DFT results

According to HSE06 hybrid DFT, a (213) slab of PPrS₄ (#142) (terminated by S (out of PS), with 2 S (out of Pr₂S₂), S (out of 3 S), 2 S (out of 3 S), 2 Pr (out of Pr₂S₂), P (out of PS) and P₃S₃ beneath, from the bulk band edges) (remark: 4f levels left out) has a conduction band minimum below the vacuum level of 3.8 eV.

According to r2SCAN+rVV10, a (101) slab of Al₂As₄Sr₃ (#15) (Al-terminated, with As beneath, from the bulk band edges) has a conduction band minimum below the vacuum level of 2.3 eV.

According to HSE06 hybrid DFT, a (101̄) slab of N₂O₆Pd (#14) (terminated by a half layer of O, with N, O, a half layer of O, a half layer of O, Pd, N, O, a half layer of O and 2 O beneath, from the bulk band edges) has a conduction band minimum below the vacuum level of 4.7 eV.

According to HSE06 hybrid DFT, a (110) slab of LaNiSb (#216) (LaNiSb-terminated, with LaNiSb beneath, from the bulk band edges) has a conduction band minimum below the vacuum level of 2.8 eV.

At the HSE06 hybrid DFT level, a (010) slab of Mg₃MoN₄ (#31) (Mg₂N₂-terminated, with MgMoN beneath, from the bulk band edges) shows a conduction band minimum below the vacuum level of 1.3 eV.

At the r2SCAN meta-GGA level, a (213̄4) slab of Ca₃O₆W (#148) (Ca-terminated, with CaO₃ beneath, from the bulk band edges) shows a conduction band minimum below the vacuum level of 1.8 eV.

According to HSE06 hybrid DFT, a (112̄0) slab of CrH₆O₆Rb₃ (#167) (terminated by 2 Rb, with 2 O beneath, from the bulk band edges) has a conduction band minimum below the vacuum level of 0.1 eV.

According to HSE06 hybrid DFT, a (112) slab of GeHf₃O₈ (#121) (terminated by 2 O, with O beneath, from the bulk band edges) has a conduction band minimum below the vacuum level of 2.2 eV.

At the HSE06 hybrid DFT level, a (001) slab of C₆H₁₆Ag₂Cl₄N₂ (#14) (Cl-terminated, with H beneath, from the bulk band edges) shows a conduction band minimum below the vacuum level of 2.8 eV.

According to HSE06 hybrid DFT, the (30-1) surface of HgCdSe2 (Cm) (ending in half a plane of HgCdSe2 over HgCdSe2, from the bulk band edges) has a conduction band minimum below the vacuum level of 5.5 eV.

At the HSE06 hybrid DFT level, a (101) slab of As₄CdGe₂Mg (#82) (terminated by a half layer of As, with Cd beneath, from the bulk band edges) shows a conduction band minimum below the vacuum level of 3.8 eV.

At the r2SCAN meta-GGA level, a (101̄4) slab of rhombohedral GaLaO₃ (#167) (O-terminated, with LaGaO beneath, from the bulk band edges) shows a conduction band minimum below the vacuum level of 2.3 eV.

At the HSE06 hybrid DFT level, the (001) surface of PbSnTe2 (P4/mmm) (ending in PbTe over SnTe, from the bulk band edges) shows a conduction band minimum below the vacuum level of 3.4 eV.

According to HSE06 hybrid DFT, a (011) slab of LaP₅ (#11) (P-terminated, with P, P and P beneath, from the bulk band edges) has a conduction band minimum below the vacuum level of 4.4 eV.

At the HSE06 hybrid DFT level, a (100) slab of PSbSr₃ (#62) (terminated by 2 Sr, with Sb beneath, from the bulk band edges) shows a conduction band minimum below the vacuum level of 1.0 eV.

According to HSE06 hybrid DFT, a (111̄) slab of AgHfO₅P (#15) (O-terminated, with Hf beneath, from the bulk band edges) has a conduction band minimum below the vacuum level of 3.0 eV.

According to r2SCAN meta-GGA, the (001) surface of MgSeO3·2H2O (P21/c) (ending in O over OH, from the bulk band edges) has a conduction band minimum below the vacuum level of 2.1 eV.

According to r2SCAN meta-GGA, a (001) slab of AgDySe₂ (#19) (Se-terminated, with DyAg, Se and Se beneath, from the bulk band edges) (remark: 4f levels left out) has a conduction band minimum below the vacuum level of 4.5 eV.

According to r2SCAN meta-GGA, a (101̄) slab of AgMnO₈P₂ (#12) (O-terminated, with O and 2 O beneath, from the bulk band edges) has a conduction band minimum below the vacuum level of 7.6 eV.

At the HSE06 hybrid DFT level, a (0001) slab of AsGaGeS (#156) (As-terminated, with Ge beneath, from the bulk band edges) shows a conduction band minimum below the vacuum level of 4.0 eV.

According to r2SCAN meta-GGA, a (001) slab of F₂LiRb (#15) (Rb-terminated, with F beneath, from the bulk band edges) has a conduction band minimum below the vacuum level of -0.4 eV.

At the r2SCAN meta-GGA level, the (210) surface of cubic perovskite CsCdF3 (Pm-3m) (ending in F (out of CsF) over CdF (out of CdF2) and CsF, from the bulk band edges) shows a conduction band minimum below the vacuum level of 3.7 eV.

According to HSE06 hybrid DFT, a (110) slab of xenotime-type AsLuO₄ (terminated by 2 O, with LuAs beneath, from the bulk band edges) has a conduction band minimum below the vacuum level of 3.4 eV.

According to r2SCAN meta-GGA, a (010) slab of O₂S₃Sb₂Sr₂ (#12) (O2S3Sb2Sr2-terminated, with O2S3Sb2Sr2 beneath, from the bulk band edges) has a conduction band minimum below the vacuum level of 2.6 eV.